DFT results

crystal & symmetry & functional & result \\
\hline
ordered Sn0.125Ge0.25Si0.625 & P-42m, no. 111 & GFN1-xTB (tight binding) & elastic stiffness coefficient c44 44.55 GPa; Poisson's ratio from the Hill-averaged bulk and shear moduli 0.302; Vickers hardness HV from an empirical formula 5.466 GPa; polycrystalline longitudinal sound velocity 5.991 km s⁻¹; shear sound speed (polycrystalline) 3.192 km s⁻¹; Debye temperature from elastic wave velocities 370.0 K \\
WS2O & P6/mmm, no. 191 & PET-MAD-S 1.6 (machine-learned potential) & elastic stiffness coefficient c44 36.51 GPa; maximum phonon frequency at Γ (simulation cell) 562.4 cm-1; Poisson's ratio from the Hill-averaged bulk and shear moduli 0.243; polycrystalline longitudinal sound velocity 6.314 km s⁻¹; shear sound speed (polycrystalline) 3.679 km s⁻¹; Debye temperature from elastic wave velocities 431.7 K \\
TiNi3Zn2 & P4/mmm, no. 123 & MACE-MPA-0 (machine-learned potential) & elastic stiffness coefficient c44 86.66 GPa; Poisson's ratio from the Hill-averaged bulk and shear moduli 0.367; polycrystalline longitudinal sound velocity 5.052 km s⁻¹; shear sound speed (polycrystalline) 2.313 km s⁻¹; Debye temperature from elastic wave velocities 332.7 K \\
BaAg2F12 & P-4m2, no. 115 & PET-MAD-S 1.6+D3(BJ) (machine-learned potential) & elastic stiffness coefficient c44 9.58 GPa; maximum phonon frequency at Γ (simulation cell) 617.6 cm-1; Poisson's ratio from the Hill-averaged bulk and shear moduli 0.322 \\